Computed values

Within r2SCAN, TiO<sub>2</sub> (P4<sub>2</sub>/mnm) (rutile-type structure, in tension along [100], other stresses relaxed) (remark: past the first instability in r2SCAN) is found to have a separation of the titanium–oxygen neighbours most extended by the load at 2.5% applied tensile strain of 1.994 Å, a separation of the titanium–oxygen neighbours most extended by the load at 5% applied tensile strain of 2.012 Å, a separation of the titanium–oxygen neighbours most extended by the load at 7.5% applied tensile strain of 2.035 Å, a separation of the titanium–oxygen neighbours most extended by the load at 10% applied tensile strain of 2.061 Å, a separation of the titanium–oxygen neighbours most extended by the load at 12.5% applied tensile strain of 2.090 Å and a separation of the titanium–oxygen neighbours most extended by the load at 15% applied tensile strain of 2.123 Å.